TiN (100), bare, reaction [C6H5O]* + MoCl5 → Cl* + [C6H5O]MoCl4 at a full inhibitor layer of phenol (bound by phenol → C6H5O* + ½ H2; 5.6 per nm²), less one molecule per cell,, 1.78 nm² cell, gas at 10 Pa; transition-state theory on r2SCAN+rVV10 (remark: not checked against measurements; each molecule is taken to wait as the bound ion; from a constrained structure, not a true saddle; its electronic state is in doubt; the adsorbed precursor is ionized, so this holds only at about one per cell; the top may be a constrained point on the way into the layer; with estimated vibrations); log10 of the net rate per site in s⁻¹, ignoring competing reactions (250 °C): -4.1; log10 of the net rate per site in s⁻¹, ignoring competing reactions (400 °C): -1.0; log10 of the net rate per site in s⁻¹, ignoring competing reactions (550 °C): -0.8
bare copper(111), reaction [C6H5FN]* + HfCl4 → Cl* + [C6H5FN]HfCl3 at a full inhibitor layer of FC6H4NH2 (bound by FC6H4NH2 → C6H5NF* + ½ H2; 5.4 per nm²), less one molecule per cell,, 1.48 nm² cell, gas at 10 Pa; transition-state theory on optB88-vdW//r2SCAN+rVV10 (remark: not checked against measurements; a lower path may exist; from a constrained structure, not a true saddle; the top may be a constrained point on the way into the layer; with estimated vibrations); Arrhenius activation energy of the reaction from the adsorbed state (250 °C): 1.57 eV; log10 of the rate constant of the reaction from the adsorbed state in s⁻¹ (250 °C): -1.7; log10 of the reaction probability per collision (250 °C): -13.9
amorphous MoO<sub>3</sub> surface bearing 4.1 OH groups per square nanometer, a model of the native oxide on Mo metal, (1-ethyl-1,4-cyclohexadiene)(ethylbenzene)ruthenium adsorbed, 1.46 nm² cell, gas at 10 Pa; transition-state theory on optB88-vdW//r2SCAN+rVV10 (remark: not checked against measurements; one patch of a glass that a learned potential made); log10 of the equilibrium fractional coverage by the intact molecule, ignoring reactions (250 °C): 0.0
hydroxylated rutile SnO<sub>2</sub>(110) carrying 4.7 terminal OH per nm² and 4.7 bridging OH per nm², reaction O-H* + Ru(EtCp)2 → O-Ru(EtCp)* + EtCpH (Ru(EtCp)2 = bis(ethylcyclopentadienyl)ruthenium) at a full inhibitor layer of (dimethylamino)trimethylsilane (bound by SiMe3(NMe2) + H* → SiC3H9* + C2H7N; 2.3 per nm²), 1.29 nm² cell, gas at 10 Pa; transition-state theory on optB88-vdW//r2SCAN+rVV10 (remark: not checked against measurements; from a constrained structure, not a true saddle; its electronic state is in doubt; sensitive to the slab's thickness; with estimated vibrations); Arrhenius activation energy of the reaction from the adsorbed state (250 °C): 5.50 eV; log10 of the rate constant of the reaction from the adsorbed state in s⁻¹ (250 °C): -38.6; log10 of the reaction probability per collision (250 °C): -51.3
bare ruthenium(0001), reaction AlEt3 → AlEt2* + Et* (AlEt3 = triethylaluminium) at a full inhibitor layer of butanethiol (bound by BuSH → C4H9S* + ½ H2; 5.7 per nm²), 1.57 nm² cell, gas at 10 Pa; transition-state theory on optB88-vdW//r2SCAN+rVV10 (remark: not checked against measurements; from a constrained structure, not a true saddle; the inhibitors move aside, over an unknown barrier; with estimated vibrations); log10 of the rate constant of the reaction from the adsorbed state in s⁻¹ (250 °C): -26.1
hydroxylated w-ZnO(0001) with 5.6 bridging OH nm⁻², MoCl5 adsorbed on a full inhibitor layer of aniline (bound by aniline + OH* → C6H6N* + H2O; 4.9 per nm²), less one molecule per cell,, 1.44 nm² cell, gas at 10 Pa; transition-state theory on optB88-vdW//r2SCAN+rVV10 (remark: not checked against measurements; the adsorbed precursor is ionized, so this holds only at about one per cell; the polar slab has an unscreened field; with estimated vibrations); log10 of the equilibrium fractional coverage by the intact molecule, ignoring reactions (400 °C): -5.3
amorphous SiO<sub>2</sub> with 4.1 OH/nm², reaction O-H* + Ru(EtCp)2 → O-Ru(EtCp)* + EtCpH (Ru(EtCp)2 = bis(ethylcyclopentadienyl)ruthenium) at a full inhibitor layer of (dimethylamino)dimethyl(octyl)silane (bound by SiMe2(nOct)(NMe2) + H* → SiC10H23* + C2H7N; 2.8 per nm²), less one molecule per cell,, 1.45 nm² cell, gas at 10 Pa; transition-state theory on ωB97M-V//r2SCAN+rVV10 (remark: not checked against measurements; an unconfirmed saddle; one patch of a glass that a learned potential made; the reference layer relaxed to a lower form; the slab has a lower form; with estimated vibrations); Arrhenius activation energy of the reaction from the adsorbed state (250 °C): 2.28 eV; log10 of the rate constant of the reaction from the adsorbed state in s⁻¹ (250 °C): -10.9; log10 of the reverse rate constant in s⁻¹ (250 °C): 9.4; log10 of the reaction probability per collision (250 °C): -20.7
Cl-terminated monoclinic HfO<sub>2</sub>(-111) (2.3 terminal and 6.9 bridging Cl nm⁻²), reaction Cl* + Hf(NEtMe)4 → NEtMe* + HfCl(NEtMe)3 (Hf(NEtMe)4 = tetrakis(ethylmethylamido)hafnium), 1.31 nm² cell; r2SCAN+rVV10 (remark: not checked against measurements; includes the strain of a crowded layer); reaction energy (from the separated reactants to the adsorbed products): -0.73 eV; reaction energy (from the separated reactants to the separated products): 0.02 eV; desorption energy of the gaseous product: 0.74 eV
bare tungsten(110), reaction Ru(tmm)(CO)3 → C7H5O3Ru* + H* (by C-H scission; Ru(tmm)(CO)3 = tricarbonyl(trimethylenemethane)ruthenium) at a full inhibitor layer of ethanol (bound by EtOH → C2H5O* + ½ H2; 6.7 per nm²), 1.48 nm² cell, gas at 10 Pa; transition-state theory on optB88-vdW//r2SCAN+rVV10 (remark: not checked against measurements; from a constrained structure, not a true saddle; the inhibitors move aside, over an unknown barrier; the top may be a constrained point on the way into the layer; with estimated vibrations); Arrhenius activation energy of the reaction from the adsorbed state (250 °C): 2.78 eV; log10 of the rate constant of the reaction from the adsorbed state in s⁻¹ (250 °C): -16.5; log10 of the reverse rate constant in s⁻¹ (250 °C): 4.3; log10 of the reaction probability per collision (250 °C): -30.1
bare cubic TaN(100), distorted, reaction Hf(NEtMe)4 → C12H31HfN4* + H* (by C-H scission, on the surface's metal atoms; Hf(NEtMe)4 = tetrakis(ethylmethylamido)hafnium), 1.54 nm² cell, gas at 10 Pa; transition-state theory on r2SCAN+rVV10 (remark: this method missed its lab check on sticking probabilities; a structure isn't fully relaxed; the ideal slab's distortion is peculiar to this cell; with estimated vibrations); log10 of the net rate per site in s⁻¹, ignoring competing reactions (150 °C): 1.5; log10 of the net rate per site in s⁻¹, ignoring competing reactions (250 °C): 3.5; log10 of the net rate per site in s⁻¹, ignoring competing reactions (350 °C): 4.0; log10 of the net rate per site in s⁻¹, ignoring competing reactions (450 °C): 4.0
(0001) facet of hexagonal La<sub>2</sub>O<sub>3</sub> bearing 10.0 hydroxyl (OH) groups per square nanometer, reaction O-H* + MoCl5 → O-MoCl4* + HCl at a full inhibitor layer of aniline (bound by aniline + OH* → C6H6N* + H2O; 3.3 per nm²), less one molecule per cell,, 1.20 nm² cell; HSE06-D3(BJ)//r2SCAN+rVV10 (remark: not checked against measurements; other bonds change too; the slab has a lower form; the surface has many forms, and lower ones may exist); reaction energy (from the separated reactants to the separated products): -2.36 eV
bare noncrystalline Al<sub>2</sub>O<sub>3</sub>, reaction Ru(PhEt)(Et-chd) → Ru(PhEt)* + Et-chd (Ru(PhEt)(Et-chd) = (1-ethyl-1,4-cyclohexadiene)(ethylbenzene)ruthenium), 1.11 nm² cell; rev-vdW-DF2//r2SCAN+rVV10 (remark: this method missed its lab check on desorption; one patch of a glass that a learned potential made); desorption energy of the gaseous product: 0.86 eV
amorphous WO3 with 4.1 OH per nm² (a model of tungsten's native oxide), carrying the product of Mo(PhEt)2 → Mo(PhEt)* + PhEt, reaction Mo(PhEt)* + H2 → Mo(H2)* + PhEt, 1.46 nm² cell, gas at 10 Pa; transition-state theory on r2SCAN+rVV10 (remark: not checked against measurements; a lower path may exist; from a constrained structure, not a true saddle; one patch of a glass that a learned potential made; the precursor's own reaction is doubtful; with estimated vibrations); log10 of the net rate per site in s⁻¹, ignoring competing reactions (150 °C): -9.8; log10 of the net rate per site in s⁻¹, ignoring competing reactions (250 °C): -7.2; log10 of the net rate per site in s⁻¹, ignoring competing reactions (350 °C): -5.4; log10 of the net rate per site in s⁻¹, ignoring competing reactions (450 °C): -4.1
bare molybdenum(110), diethylzinc adsorbed on a full inhibitor layer of butanethiol (bound by BuSH → C4H9S* + ½ H2; 5.9 per nm²), 1.54 nm² cell; transition-state theory on optB88-vdW//r2SCAN+rVV10 (remark: not checked against measurements; with estimated vibrations); log10 of the rate constant of molecular desorption in s⁻¹ (150 °C): 12.1; log10 of the rate constant of molecular desorption in s⁻¹ (250 °C): 13.0
β-Si3N4(0001) with 6.0 OH and 6.0 NH per nm², carrying the product of O-H* + Ru(EtCp)(NC4H4) → O-Ru(EtCp)* + pyrrole, reaction Ru(EtCp)* + H2 → RuH* + EtCpH, 1.50 nm² cell; rev-vdW-DF2//r2SCAN+rVV10 (remark: not checked against measurements; other bonds change too; the slab has a lower form); reaction energy (from the separated reactants to the adsorbed products): -0.53 eV; reaction energy (from the separated reactants to the separated products): 2.74 eV; desorption energy of the gaseous product: 3.28 eV
bare Pt(111), tetrakis(dimethylamido)hafnium adsorbed on a full inhibitor layer of butanal (bound by butanal → C4H7O* + ½ H2; 5.4 per nm²), less one molecule per cell,, 1.67 nm² cell, gas at 10 Pa; transition-state theory on r2SCAN+rVV10 (remark: not checked against measurements; the reference layer relaxed to a lower form; with estimated vibrations); log10 of the equilibrium fractional coverage by the intact molecule, ignoring reactions (250 °C): -8.5